Simulation summary

crystal; space group; method; remark; result
CsIrP; P4/nmm; vdW-DF3-opt2; -; "elongation of the equilibrium shape 1; flatness of the equilibrium shape 3.83; share of the equilibrium shape on its main form of face 63 %; mean surface energy of the equilibrium shape 0.28 J/m²; formation energy of a 5 nm particle -0.461 eV per atom; sphericity of the equilibrium shape 0.70"
kotulskite (PdTe); -; r2SCAN+rVV10; with most of the surface rearranged; "elongation of the equilibrium shape 1.17; flatness of the equilibrium shape 1; mean surface energy of the equilibrium shape 0.65 J/m²; formation energy of a 5 nm particle -0.249 eV per atom; sphericity of the equilibrium shape 0.93"
Sc3SeS2; C2/m, #12; r2SCAN+rVV10; -; "elongation of the equilibrium shape 1; flatness of the equilibrium shape 1; share of the equilibrium shape on its main form of face 67 %; mean surface energy of the equilibrium shape 0.78 J/m²; formation energy of a 5 nm particle -1.917 eV per atom; sphericity of the equilibrium shape 0.81"
Ti3Ru4Si; R-3m, #166; r²SCAN; -; "elongation of the equilibrium shape 1; flatness of the equilibrium shape 1; mean surface energy of the equilibrium shape 2.86 J/m²; formation energy of a 5 nm particle -0.582 eV per atom; sphericity of the equilibrium shape 0.96"
CsPd2In9; P6/mmm, #191; r2SCAN+rVV10; -; "elongation of the equilibrium shape 1; flatness of the equilibrium shape 1; share of the equilibrium shape on its main form of face 40 %; mean surface energy of the equilibrium shape 0.64 J/m²; formation energy of a 5 nm particle -0.200 eV per atom; sphericity of the equilibrium shape 0.96"
TiNb4In; Cmmm; r²SCAN; -; "elongation of the equilibrium shape 1.04; flatness of the equilibrium shape 1.135; share of the equilibrium shape on its main form of face 35 %; mean surface energy of the equilibrium shape 2.05 J/m²; formation energy of a 5 nm particle 0.199 eV per atom; sphericity of the equilibrium shape 0.95"
Co3PdTe8; C2/m, #12; r2SCAN+rVV10; with most of the surface rearranged; "elongation of the equilibrium shape 1.26; flatness of the equilibrium shape 1.84; share of the equilibrium shape on its main form of face 39 %; mean surface energy of the equilibrium shape 0.51 J/m²; formation energy of a 5 nm particle -0.108 eV per atom; sphericity of the equilibrium shape 0.82"
Cs3Te22; I4/m, #87; r2SCAN+rVV10; -; "elongation of the equilibrium shape 1; flatness of the equilibrium shape 1.045; share of the equilibrium shape on its main form of face 47 %; mean surface energy of the equilibrium shape 0.25 J/m²; formation energy of a 5 nm particle -0.202 eV per atom; sphericity of the equilibrium shape 0.93"
NiSi64; R-3m, #166; r²SCAN; -; "elongation of the equilibrium shape 1.13; flatness of the equilibrium shape 1; share of the equilibrium shape on its main form of face 42 %; mean surface energy of the equilibrium shape 1.487 J/m²; formation energy of a 5 nm particle 0.243 eV per atom; sphericity of the equilibrium shape 0.96"
Nb6Co7 μ phase; -; r²SCAN; -; "elongation of the equilibrium shape 1; flatness of the equilibrium shape 1.03; share of the equilibrium shape on its main form of face 27 %; mean surface energy of the equilibrium shape 2.68 J/m²; formation energy of a 5 nm particle 0.204 eV per atom; sphericity of the equilibrium shape 0.98"
Si3C; P-4m2, #115; r²SCAN; -; "elongation of the equilibrium shape 1.05; flatness of the equilibrium shape 1; share of the equilibrium shape on its main form of face 97 %; mean surface energy of the equilibrium shape 0.77 J/m²; formation energy of a 5 nm particle 0.362 eV per atom; sphericity of the equilibrium shape 0.86"
GaTi2F9; P-3m1; r²SCAN; with most of the surface rearranged; "elongation of the equilibrium shape 1; flatness of the equilibrium shape 1.27; share of the equilibrium shape on its main form of face 59 %; mean surface energy of the equilibrium shape 0.312 J/m²; formation energy of a 5 nm particle -3.340 eV per atom; sphericity of the equilibrium shape 0.84"
Zr3TaC4; Pm-3m; r²SCAN; -; "elongation of the equilibrium shape 1; flatness of the equilibrium shape 1; share of the equilibrium shape on its main form of face 100 %; mean surface energy of the equilibrium shape 1.636 J/m²; formation energy of a 5 nm particle -0.744 eV per atom; sphericity of the equilibrium shape 0.81"
BaIrO2; Cmcm, #63; r²SCAN; -; "elongation of the equilibrium shape 1.8; flatness of the equilibrium shape 1.09; share of the equilibrium shape on its main form of face 45 %; mean surface energy of the equilibrium shape 0.76 J/m²; formation energy of a 5 nm particle -1.649 eV per atom; sphericity of the equilibrium shape 0.89"
Sc4GeN3; P63/mmc, #194; r²SCAN; -; "elongation of the equilibrium shape 1.63; flatness of the equilibrium shape 1; share of the equilibrium shape on its main form of face 56 %; mean surface energy of the equilibrium shape 1.698 J/m²; formation energy of a 5 nm particle -1.640 eV per atom; sphericity of the equilibrium shape 0.91"
Hf5Sn2; Cmcm, #63; r²SCAN; -; "elongation of the equilibrium shape 1.01; flatness of the equilibrium shape 1.34; mean surface energy of the equilibrium shape 1.447 J/m²; formation energy of a 5 nm particle -0.018 eV per atom; sphericity of the equilibrium shape 0.89"